DFT results

* MgCs$_{2}$F$_{4}$ (I4/mmm): DFT (r2SCAN) modulus of rigidity (G) 19 GPa, elastic modulus 48 GPa
* (100) ζ-Zn$_{13}$Mn surface: DFT (r2SCAN) (remark: perhaps lowered by a distortion) surface energy per unit area 0.8 J m-2
* stannite CdCu$_{2}$SiTe$_{4}$: optB86b-vdW E$_{f}$ -0.1 eV per atom
* IrAs3 (Im-3), (310) surface: DFT (r2SCAN) (remark: may be polar) surface energy per unit area 1.4 J m-2